When an O atom (in C4H13N2O3Si; bonded to H and O; accepting an H bond from O, donating an H bond to O) of the adsorbed product of the step O-SiH(NMe2)2* + O3 → O-SiH(NMe2)(NMeCH2-OOOH)* (earlier: SiH(NMe2)3 binds at O-H and loses NMe2 as HNMe2) on α-cristobalite SiO2 (101) with silanol number αOH = 4.9 nm⁻² (single silanols) (adsorbed at a surface density of 0.61 × 10¹⁴ per cm²) is calculated with r2SCAN ΔSCF on r2SCAN+rVV10 geometries (remark: its lab check passed, but had no case like this; the product may have lower forms), the O 1s BE shift from the substrate line (initial-state part only) is 1.78 eV.